First-principles data

Calculations on the (001) RuNiGeSi surface [P21, No. 4] (9.3-Å-thick slab) with DFT (PBEsol) yield a density of states within about 0.2 eV of the Fermi energy of 0.600 states/eV per atom.

Calculations on the (001) surface of Ru2Pt [Immm] (16.3 Å film) with DFT (PBE) yield a density of states within about 0.2 eV of the Fermi energy of 1.269 states/eV per atom.

With optB88-vdW, we obtain for the (001) germanium antimonide surface [Fm-3m, No. 225] (11.4-Å-thick slab) a density of states within about 0.2 eV of the Fermi energy of 0.459 states/eV per atom.

With DFT (r2SCAN), we obtain for the (100) h-TiAl2 surface (11.8-Å-thick slab) a density of states within about 0.2 eV of the Fermi energy of 0.568 states/eV per atom.

With DFT (PBE), we obtain for cubic tantalum monocarbide a density of states within about 0.2 eV of the Fermi energy of 0.319 states/eV per atom and an average vF of 9.505 10⁵ m/s.

Calculations on NbVN2 [P3m1, No. 156] with DFT (PBE) yield a density of states within about 0.2 eV of the Fermi energy of 0.524 states/eV per atom and an average vF of 2.748 10⁵ m/s.

With DFT (r2SCAN), we obtain for the (010) NiAsP surface [Pca21, No. 29] (16.7-Å-thick slab) (remark: doubtful) a density of states within about 0.2 eV of the Fermi energy of 0.123 states/eV per atom.

Calculations on the (001) rock salt aluminum arsenide surface [Fm-3m, No. 225] (10.5-Å-thick slab) with PBEsol+SOC yield a density of states within about 0.2 eV of the Fermi energy of 0.387 states/eV per atom.

With DFT (PBEsol), we obtain for the (11-20) GaBNSb surface [R3m, No. 160] (5.2-Å-thick slab) a density of states within about 0.2 eV of the Fermi energy of 0.233 states/eV per atom.

With DFT (PBE), we obtain for MoB4 [Immm] a density of states within about 0.2 eV of the Fermi energy of 0.084 states/eV per atom.

With DFT (PBEsol), we obtain for the (100) surface of MnFe6 [C2/m] (4.4 Å film) a density of states within about 0.2 eV of the Fermi energy of 1.381 states/eV per atom, a spin polarization near EF of -16.67 % and a largest on-site spin moment of 2.897 Bohr magnetons.

With DFT-LDA, we obtain for a (10-10) thin film of PtSn (slab thickness of about 7 Å) a density of states within about 0.2 eV of the Fermi energy of 0.483 states/eV per atom.

Calculations on the (010) Si4CGe3 surface [Cm, No. 8] (9.2-Å-thick slab) with DFT-LDA yield a density of states within about 0.2 eV of the Fermi energy of 0.265 states/eV per atom.

With DFT (PBE), we obtain for the (10-10) PtPdSi surface [P-62m, No. 189] (22.4-Å-thick slab) a density of states within about 0.2 eV of the Fermi energy of 0.235 states/eV per atom.

Calculations on a (110) film of YAuPb (about 10 Å thick) with DFT (r2SCAN) yield a density of states within about 0.2 eV of the Fermi energy of 0.398 states/eV per atom.

Calculations on a (100) thin film of CoNi3Si4 (thickness ≈ 8 Å, indices referred to the ordered cell) with DFT-LDA yield a density of states within about 0.2 eV of the Fermi energy of 0.475 states/eV per atom.

Calculations on NbS2 [P-3m1] with DFT-LDA yield a density of states within about 0.2 eV of the Fermi energy of 0.534 states/eV per atom and an average vF of 4.938 10⁵ m/s.

With vdW-DF-cx, we obtain for a two-dimensional structure of NbMoSe4 [Cm, No. 8] (1-layer) a density of states within about 0.2 eV of the Fermi energy of 0.662 states/eV per atom.

Calculations on theta-tantalum mononitride with revPBE yield a density of states within about 0.2 eV of the Fermi energy of 0.033 states/eV per atom.

With DFT (r2SCAN), we obtain for a (110) thin film of CoGa (~12 Å thick, outermost Ga replaced by Al) a density of states within about 0.2 eV of the Fermi energy of 0.533 states/eV per atom.

Calculations on HgPBr [Cm] with PBE+D3(BJ) yield a density of states within about 0.2 eV of the Fermi energy of 0.123 states/eV per atom, a G_VRH of 6.53 GPa, an isotropic Young's modulus in the Voigt–Reuss–Hill (VRH) scheme of 18.18 GPa and a Poisson's ratio (Hill) of 0.393.

Calculations on Cu5Zn [P-3m1] with DFT (PBE) yield a density of states within about 0.2 eV of the Fermi energy of 0.295 states/eV per atom.

Calculations on the (11-20) CoCu surface [P-6m2, No. 187] (7.5-Å-thick slab) with optB86b-vdW yield a density of states within about 0.2 eV of the Fermi energy of 1.133 states/eV per atom, a spin polarization near EF of -74.31 % and a largest on-site spin moment of 1.801 Bohr magnetons.

With DFT (PBE), we obtain for Ge5C [Imm2, No. 44] a density of states within about 0.2 eV of the Fermi energy of 0.080 states/eV per atom.

With DFT (r2SCAN), we obtain for the (100) PtCu5 surface [C2/m, No. 12] (20.9-Å-thick slab) a density of states within about 0.2 eV of the Fermi energy of 0.321 states/eV per atom.

Calculations on the (10-11) hR3-calcium disilicide surface (16.1-Å-thick slab) with DFT (PBEsol) yield a density of states within about 0.2 eV of the Fermi energy of 0.349 states/eV per atom.

With DFT (r2SCAN), we obtain for a (0001) thin film of tantalum disilicide (~9 Å thick, outermost Ta replaced by W) a density of states within about 0.2 eV of the Fermi energy of 0.511 states/eV per atom.

With DFT (PBE), we obtain for the (100) PrAg2Si2 surface [I4/mmm, No. 139] (4.2-Å-thick slab) a density of states within about 0.2 eV of the Fermi energy of 1.361 states/eV per atom, a spin polarization near EF of 65.96 % and a largest on-site spin moment of 2.123 Bohr magnetons.

With DFT (r2SCAN), we obtain for AuCuSn2 [P-6m2] a density of states within about 0.2 eV of the Fermi energy of 0.321 states/eV per atom.

With DFT (r2SCAN), we obtain for a (110) thin film of RuTi (~9 Å thick, outermost Ti replaced by Nb) a density of states within about 0.2 eV of the Fermi energy of 0.552 states/eV per atom.

With DFT-LDA, we obtain for a (001) thin film of manganese ditelluride (~8 Å thick, outermost Mn replaced by Sn) a density of states within about 0.2 eV of the Fermi energy of 0.508 states/eV per atom, a spin polarization near EF of 16.34 % and a largest on-site spin moment of 3.489 Bohr magnetons.

With DFT (PBE), we obtain for the (110) β-LiPb surface (22.7-Å-thick slab) (remark: doubtful) a density of states within about 0.2 eV of the Fermi energy of 0.355 states/eV per atom.